Simulation summary

crystal & space group & system & method & remark & ⁹¹Zr nuclear quadrupole coupling constant (NQCC) [MHz] & N↑ − N↓ in the atom's Voronoi cell [electrons] \\
\hline
monoclinic ZrO2 & P21/c & interstitial N, charge -2, spin 1/2, about C1 symmetry, nucleus: Zr with 7 O at 2.08 to 2.40 Å and 1 N at 2.12 Å, 2.12 Å from the atom with the most spin & r2SCAN on HSE06 geometries & this charge is never the stable one & 30.4 & -0.018 \\